Simulation summary

SiO2 (C2221) by r²SCAN → single-crystal elastic constant C11 66.0 GPa, single-crystal elastic constant C12 -6.7 GPa, single-crystal elastic constant C13 -28.4 GPa, single-crystal elastic constant C22 79.9 GPa, single-crystal elastic constant C23 27.1 GPa, single-crystal elastic constant C33 70.6 GPa